Calculated properties

InP, point defect In(P), N↑ − N↓ equivalent to 0 μB at q = +4 and 1 μB at q = +3 by DFT (r2SCAN) (remark: one charge is never the lowest (negative U); one charge would lose its carrier to a band; this method missed its lab check) -> E(3+/4+) - E_VBM -0.05 eV, E_CBM - E(3+/4+) 1.08 eV
Mo at the Ir(111)/N-terminated wurtzite AlN(000-1) coincidence interface, areal solute density 1/0.77 nm⁻², commensurate 4:3 surface cells, θ = 30°, ε(AlN) = 1%, 1% by DFT-PBEsol (remark: the same calculation in r2SCAN missed its lab check; an idealized interface, with no sites tried inside the AlN; the fracture surfaces are metastable) -> Rice-Wang change in work of separation per solute atom, solute on the Ir fracture surface (negative if embrittling) -0.17 eV